First-principles data

transition-state theory on optB88-vdW//r2SCAN+rVV10 predicts that the reaction Ru(acac)3 → C15H20O6Ru* + H* (by C-H scission; Ru(acac)3 = tris(acetylacetonato)ruthenium) at a full inhibitor layer of butanethiol (bound by BuSH → C4H9S* + ½ H2; 5.7 per nm²), less one molecule per cell, on clean Ru(0001) (at a gas pressure of 10 Pa, in a 1.57 nm² simulation cell) (remark: not checked against measurements; a product has no bond to the surface, and might desorb; with estimated vibrations) has a log10 of the reverse rate constant in s⁻¹ (250 °C) of 3.7. r2SCAN+rVV10 gives the reaction [C6H5N]H* + Ru(EtCp)2 → [C6H5N]Ru(EtCp)* + EtCpH (Ru(EtCp)2 = bis(ethylcyclopentadienyl)ruthenium) at a full inhibitor layer of aniline (bound by aniline → C6H6N* + H*; 2.7 per nm²) on bare a-Al2O3 (1.11 nm² supercell) (remark: an unconfirmed saddle; one patch of a glass that a learned potential made) a reacting H-C distance at the transition state of 1.38 Å, a reacting Ru-N distance at the transition state of 2.28 Å, a reacting N-H distance at the transition state of 1.43 Å, a reacting Ru-C distance at the transition state (shortest of 5) of 2.35 Å and a reacting Ru-C distance at the transition state (longest of 5) of 3.87 Å. transition-state theory on optB88-vdW//r2SCAN+rVV10 (no better than guessing on published processes) gives the initial uptake of MoOCl4 with no inhibitor on bare cubic TaN(100), distorted versus amorphous SiO2 with 4.1 OH per nm² (at 10 Pa precursor) (remark: r2SCAN+rVV10 missed its lab check on sticking probabilities; first steps on ideal surfaces, not a film's selectivity; one patch of a glass that a learned potential made; the slab has a lower form; this approach missed its lab check on selectivity; uptake on TaN(100) may be too high) a log10 of the uptake rate on TaN(100) over that on SiO2 (250 °C) of 1.1, a log10 of the uptake rate on TaN(100) over that on SiO2 (400 °C) of 1.9 and a log10 of the uptake rate on TaN(100) over that on SiO2 (550 °C) of 2.4. r2SCAN+rVV10 predicts that tetrakis(dimethylamido)hafnium adsorbed on a full inhibitor layer of isopropanol (bound by iPrOH → C3H7O* + ½ H2; 3.4 per nm²), less one molecule per cell, on clean Cu(111) (1.48 nm² supercell) has a shortest distance from the molecule's Hf to an inhibitor's H of 2.98 Å, a height of the precursor's Hf above the undisturbed layer's top heavy atom of 2.2 Å and a net Bader charge of the adsorbed molecule of -0.01 e. r2SCAN+rVV10 gives the reaction C8H11O3Si* + H2O → C8H12O3Si + OH* at a full inhibitor layer of trimethoxy(phenyl)silane (bound by SiPh(OMe)3 + H* → SiC8H11O2* + CH4O; 2.5 per nm²) on amorphous HfO2 with 6.7 OH per nm² (1.19 nm² cell) (remark: an unconfirmed saddle; one patch of a glass that a learned potential made) a H-O distance at the transition state (a bond that the reaction forms) of 1.13 Å, a O-Hf distance at the transition state (a bond that the reaction forms) of 2.17 Å, a O-H distance at the transition state (a bond that the reaction breaks) of 1.25 Å, a O-Hf distance at the transition state (a bond that the reaction breaks, shorter of two) of 2.48 Å, a O-Hf distance at the transition state (a bond that the reaction breaks, longer of two) of 2.80 Å and a lower bound on the transition state's imaginary frequency of 65 cm-1. r2SCAN+rVV10 gives the reaction GaMe3 → GaMe2* + Me* (GaMe3 = trimethylgallium) at a full inhibitor layer of butanethiol (bound by BuSH → C4H9S* + ½ H2; 5.6 per nm²), less one molecule per cell, on bare TiN(100) (1.78 nm² cell) (remark: not checked against measurements; the inhibitors move aside, over an unknown barrier; the reference layer relaxed to a lower form) a reaction energy (from the separated reactants to the adsorbed products) of 0.56 eV. transition-state theory on optB88-vdW//r2SCAN+rVV10 gives the reaction [C8H20NSi]* + Hf(NMe2)4 → NMe2* + [C8H20NSi]Hf(NMe2)3* (Hf(NMe2)4 = tetrakis(dimethylamido)hafnium) at a full inhibitor layer of (tert-butyl)(dimethylamino)dimethylsilane (bound by SiMe2(tBu)(NMe2) → SiC8H20N* + ½ H2; 2.0 per nm²) on bare W(110) (1.48 nm² cell, gas at 10 Pa) (remark: not checked against measurements; from a constrained structure, not a true saddle; with estimated vibrations) a log10 of the rate constant of the reaction from the adsorbed state in s⁻¹ (250 °C) of -31.0. rev-vdW-DF2//r2SCAN+rVV10 predicts that the reaction [C7H5O2]* + MoO2Cl2 → Cl* + [C7H5O2]MoO2Cl at a full inhibitor layer of benzoic acid (bound by PhCOOH + NH2* → C7H5O2* + NH3; 4.3 per nm²), less one molecule per cell, on amorphous Si3N4 surface with 4.3 NH2 nm⁻² and 4.3 NH nm⁻² (1.16 nm² supercell) (remark: not checked against measurements; an unconfirmed saddle; its edge-sharing tetrahedra may be unusually reactive; one patch of a glass that a learned potential made; the slab has a lower form) has a transition-state energy (relative to the separated reactants) of 1.45 eV and an activation barrier (from the adsorbed state) of 1.97 eV. ωB97M-V//r2SCAN+rVV10 gives the reaction Mo(PhEt)* + H2 → Mo(H2)* + PhEt (with the co-reactant's H-H bond parted) on hydroxylated monoclinic ZrO2(-111), with 4.5 bridging OH per nm², carrying the product of Mo(PhEt)2 → Mo(PhEt)* + PhEt (1.33 nm² supercell) (remark: not checked against measurements; the precursor's own reaction is doubtful) a reaction energy (from the separated reactants to the separated products) of 1.70 eV and a reaction energy (from the separated reactants to the separated products, with the surface annealed) of 1.59 eV. transition-state theory on r2SCAN+rVV10 predicts that MoO2Br2 adsorbed on OH-terminated disordered RuO2 layer on Ru(0001) at 3.8 OH/nm², modelling native ruthenium oxide (1.57 nm² supercell) (remark: not checked against measurements; includes a change of the surface's moments; one patch of a glass that a learned potential made; the adsorbed molecule has a nearly broken bond) has a Arrhenius activation energy of molecular desorption (250 °C) of 2.33 eV, a log10 of the prefactor of molecular desorption in s⁻¹ (250 °C) of 18.7, a log10 of the rate constant of molecular desorption in s⁻¹ (150 °C) of -9.1, a log10 of the rate constant of molecular desorption in s⁻¹ (250 °C) of -3.7, a log10 of the rate constant of molecular desorption in s⁻¹ (350 °C) of -0.1 and a log10 of the rate constant of molecular desorption in s⁻¹ (450 °C) of 2.4. transition-state theory on optB88-vdW//r2SCAN+rVV10 gives the reaction RuCpEt(CO)2 → Ru(C5H5)Et(CO)* + CO (RuCpEt(CO)2 = dicarbonyl(cyclopentadienyl)(ethyl)ruthenium) at a full inhibitor layer of bis(dimethylamino)dimethylsilane (bound by SiMe2(NMe2)2 + H* → SiC4H12N* + C2H7N; 2.1 per nm²) on a-SiO2 (4.1 OH/nm²) (at a gas pressure of 10 Pa, in a 1.45 nm² simulation cell) (remark: not checked against measurements; from a constrained structure, not a true saddle; one patch of a glass that a learned potential made; the slab has a lower form; with estimated vibrations) a log10 of the net rate per site in s⁻¹, ignoring competing reactions (150 °C) of -22.4, a log10 of the net rate per site in s⁻¹, ignoring competing reactions (250 °C) of -18.3 and a log10 of the net rate per site in s⁻¹, ignoring competing reactions (350 °C) of -15.5. transition-state theory on r2SCAN+rVV10 gives the reaction [C2H5O]* + MoO2Cl2 → Cl* + [C2H5O]MoO2Cl at a full inhibitor layer of ethanol (bound by EtOH + OH* → C2H5O* + H2O; 3.4 per nm²), less one molecule per cell, on a-MoO3 surface (4.1 OH nm⁻²) representing the native oxide of molybdenum (at a gas pressure of 10 Pa, in a 1.46 nm² simulation cell) (remark: not checked against measurements; from a constrained structure, not a true saddle; in the adsorbed product the ligand only bridges to the surface; one patch of a glass that a learned potential made; the constraint may raise the top; the products lie above the transition state; with estimated vibrations) a log10 of the net rate per site in s⁻¹, ignoring competing reactions (250 °C) of 3.0, a log10 of the net rate per site in s⁻¹, ignoring competing reactions (400 °C) of 2.7 and a log10 of the net rate per site in s⁻¹, ignoring competing reactions (550 °C) of 2.1. optB88-vdW//r2SCAN+rVV10 gives the reaction CoCp2 → Co(C5H5)* + C5H5* (CoCp2 = bis(cyclopentadienyl)cobalt) at a full inhibitor layer of butanethiol (bound by BuSH → C4H9S* + ½ H2; 6.1 per nm²), less one molecule per cell, on clean Co(0001) (1.47 nm² supercell) (remark: not checked against measurements; a surface atom is drawn up, over an unknown barrier; from a constrained structure, not a true saddle; its electronic state is in doubt; the inhibitors move aside, over an unknown barrier) an activation barrier (from the adsorbed state) of 4.33 eV. rev-vdW-DF2//r2SCAN+rVV10 predicts that MoO2Cl2 adsorbed on a full inhibitor layer of butanethiol (bound by BuSH + OH* → C4H9S* + H2O; 5.8 per nm²) on hydroxylated hexagonal La2O3(0001), with 10.0 OH per nm² (1.20 nm² cell) (remark: not checked against measurements; the slab has a lower form; the surface has many forms, and lower ones may exist) has a molecular adsorption energy (negative if bound) of -0.24 eV. rev-vdW-DF2//r2SCAN+rVV10 gives H2 adsorbed on a full inhibitor layer of acetic acid (bound by AcOH → C2H3O2* + ½ H2; 7.2 per nm²) on clean Pt(111) (1.67 nm² supercell) (remark: r2SCAN+rVV10 missed its lab check on layers' densities and losses; a bond of the adsorbed molecule is much longer than in the gas) a molecular adsorption energy (negative if bound) of 0.07 eV. HSE06-D3(BJ)//r2SCAN+rVV10 gives the reaction C5H13O2Si* + H* → C3H8 + C2H6O2Si* at a full inhibitor layer of trimethoxy(propyl)silane (bound by Si(nPr)(OMe)3 + H* → SiC5H13O2* + CH4O; 2.0 per nm²) on amorphous WO3, OH coverage 4.1 nm⁻² (native WOx model) (1.46 nm² supercell) (remark: r2SCAN+rVV10 missed its lab check on layers' densities and losses; a structure isn't fully relaxed; one patch of a glass that a learned potential made) a reaction energy (to the separated products) of 1.77 eV and a desorption energy of the gaseous product of 0.16 eV. transition-state theory on r2SCAN+rVV10 predicts that the reaction Si-H* + Ru(dmbd)(CO)3 → Si-Ru(CO)3(dmbd·H)* (Ru(dmbd)(CO)3 = tricarbonyl(2,3-dimethylbutadiene)ruthenium) on H-terminated Si0.5Ge0.5(100)-(2×1) (one H per dimer atom) (at a gas pressure of 10 Pa, in a 1.22 nm² simulation cell) (remark: this method missed its lab check on sticking probabilities; one random arrangement of the alloy; the product can fall back, so it assumes a further step that takes 1 s; the saddle may be that of another motion; with estimated vibrations) has a log10 of the net rate per site in s⁻¹, ignoring competing reactions (150 °C) of -12.3, a log10 of the net rate per site in s⁻¹, ignoring competing reactions (250 °C) of -11.8, a log10 of the net rate per site in s⁻¹, ignoring competing reactions (350 °C) of -12.1 and a log10 of the net rate per site in s⁻¹, ignoring competing reactions (450 °C) of -12.3. HSE06-D3(BJ)//r2SCAN+rVV10 predicts that methoxo(methyl)bis(methylcyclopentadienyl)hafnium adsorbed on a-Si2N2O (NH2: 1.7 nm⁻², OH: 3.4 nm⁻², NH: 3.4 nm⁻²) (1.18 nm² supercell) (remark: not checked against measurements; one patch of a glass that a learned potential made; the slab has a lower form) has a molecular adsorption energy (negative if bound) of -1.29 eV.